Calculated properties

DFT (PBEsol) gives a thin film exposing the (11$\bar{2}$0) face of AlGaZn$_2$Zr$_2$ (film thickness ~8 Å) a lattice constant a of 6.408 Å, a lattice constant b of 7.392 Å, a mean distance to the nearest neighbour of 2.626 Å and a height between the outermost atoms of 6.745 Å.